{"formula": "In₂CuAgSe₂Te₂", "sg": "No. 5", "case": "In_Te⁰ center, periodic cell with 32 atoms", "xc": "HSE06", "computed gap between filled and empty levels [eV]": 0.000}
{"formula": "RuMoVTa", "sg": "No. 99", "xc": "r2SCAN", "remark": "doubtful: the average over energy may be far from the value at the Fermi level itself, and can even change the other way", "density of states within about 0.4 eV of the Fermi level [states/eV per atom]": 0.531}
{"formula": "In₂S₂Se", "sg": "No. 166", "case": "two-dimensional (2D) nanosheet, 1 monolayer", "xc": "rVV10", "mean electron effective mass [electron masses]": 0.23}
{"formula": "Sn₃Ni₂RhLa₃", "sg": "No. 189", "xc": "BEEF-vdW", "density of states within about 0.2 eV of the Fermi level [states/eV per atom]": 0.460}
{"formula": "AlGa₂N₂As", "sg": "No. 44", "case": "(100) facet, thickness t = 3.4 Å", "xc": "HSE03", "remark": "doubtful: this k-mesh is coarse for a metal", "electron affinity [eV]": 3.47}
{"formula": "Al₅Ni₄Nb", "sg": "No. 123", "case": "(110) facet, thickness t = 8.1 Å", "xc": "r2SCAN", "mean distance to the nearest neighbour [Å]": 2.459, "distance between the film's outermost nuclei [Å]": 6.219, "shortest distance between two atoms [Å]": 2.372}
{"formula": "ThP₂S₆", "sg": "No. 84", "case": "V_P⁰ center, pure-element reservoirs, 36-atom supercell", "xc": "r2SCAN", "formation energy [eV]": 3.27}
{"formula": "AlAg₂F₅", "sg": "No. 71", "xc": "r²SCAN+D3(BJ)+SOC", "remark": "doubtful: it includes the strain energy of another functional's geometry", "formation energy [eV per atom]": -2.52}
{"formula": "SnCuCoSc", "sg": "No. 216", "case": "V_Co⁰ center, pure-element reservoirs, 32-atom supercell", "xc": "HSE06", "remark": "doubtful: it includes the strain energy of another functional's geometry", "formation energy [eV]": -0.78}
{"formula": "In3Ga2PSb4", "sg": "R3m", "case": "Te substituting for Sb (site 2 of 4), 1 in 16", "xc": "HSE12", "density of states within about 0.4 eV of the Fermi level [states/eV per atom]": 0.075}
{"formula": "Y₃Ca", "sg": "No. 194", "xc": "rMS-RPBEl", "density of states within about 0.4 eV of the Fermi level [states/eV per atom]": 1.838}
{"formula": "Ni₂IrLa", "sg": "No. 160", "case": "Ag_Ir center, 1-in-8 replacement", "xc": "rev-vdW-DF2", "remark": "doubtful: it includes the strain energy of another functional's geometry", "substitution energy [eV]": 0.87}